Calculated properties

We ran r²SCAN on SrGa₄O₇ (#15) (under uniaxial strain of -0.75% in the [010] direction) and found that its distance from Ga to its farthest first-shell neighbor is 1.888 Å and its ⟨ε⊥⟩ is 0.211 %. We ran r²SCAN on ordered FeAl₁.₅Ga₀.₅ (#5) ((001) in-plane biaxial strain of +0.5%) and found that its distance from Ga to its farthest first-shell neighbor is 2.700 Å and its out-of-plane strain normal to (001) is -0.236 %. When In3GaP3As (Amm2) is calculated with HSE, the distance from Ga to its farthest first-shell neighbor is 2.500 Å. When Ga₃AlN₂P₂ (#8) (under uniaxial strain of +0.75% in the [010] direction) is calculated with r²SCAN, the distance from Ga to its farthest first-shell neighbor is 2.320 Å and the ⟨ε⊥⟩ is -0.174 %. We ran r²SCAN on Ga3AlPAs3 (Pmm2) (-3% biaxial strain in the (001) plane) and found that its distance from Ga to its farthest first-shell neighbor is 2.420 Å and its out-of-plane strain normal to (001) is 2.607 %. We ran r²SCAN on CuCdGaS₃ (#8) ((001) in-plane biaxial strain of +3%) and found that its distance from Ga to its farthest first-shell neighbor is 2.391 Å and its out-of-plane strain normal to (001) is -3.322 %. We ran HSE on Ga5AlP4Sb2 (Pmm2) (-1.5% biaxial strain in the (001) plane) and found that its distance from Ga to its farthest first-shell neighbor is 2.594 Å and its out-of-plane strain normal to (001) is 1.290 %. We ran r²SCAN on Ca₂AuGa₃ (#8) (under uniaxial strain of -2.4% in the [001] direction) and found that its distance from Ga to its farthest first-shell neighbor is 3.318 Å and its ⟨ε⊥⟩ is 0.485 %.